Si$_{Ga}$ in monoclinic gallium oxide (tetrahedral Ga site, charge +1) was studied in DFT (r2SCAN), where its displacement of Si from the lattice site equals 0.01 Å.
Within DFT (r2SCAN), Si$_{C}$ in cubic diamond (carbon) (neutral) is found to have a displacement of Si from the lattice site of 0.00 Å.
Si$_{P}$ in cubic boron phosphide (charge -1) was studied in DFT (r2SCAN), where its displacement of Si from the lattice site equals 0.00 Å.
Within DFT (r2SCAN), Si$_{N}$ in c-boron nitride (charge -1) is found to have a displacement of Si from the lattice site of 0.00 Å.